Computed values

formula; symmetry; case; functional; calculated width of the largest electronic gap close to EF [eV]; calculated energy of the lowest unoccupied state relative to the highest occupied state [eV]
W4SeTe7; Pm; neutral Te vacancy (site 6 of 7), 24-atom cell; optB88-vdW; 0.304; 0.304